Simulation summary

| Crystal | Symmetry | Case | Method | Result |
|---|---|---|---|---|
| Pt3Cu intermetallic | #47 | [001] axis strained uniaxially by +1.2% | DFT-PBE | density of states within about 0.2 eV of the Fermi level 1.415 states/eV per atom; mean Fermi velocity 2.627 10⁵ m/s; energy relative to the unstrained cell 0.983 meV/atom |
| lanthanum copper vanadium oxide La2CuVO6 | #123 | - | DFT-PBEsol | density of states within about 0.2 eV of the Fermi level 0.357 states/eV per atom; spin polarisation near the Fermi level 53.21 %; largest spin moment on one atom 0.628 μB |